Simulation summary

compound & space group & functional & C$_{abs}$/V of a small sphere in water (400–700 nm) [μm²/μm³] & C$_{abs}$/V of a small sphere in water (700–1350 nm) [μm²/μm³] \\
\hline
Mg$_4$AgAu & #12 & r²SCAN & 10 & 3.3 \\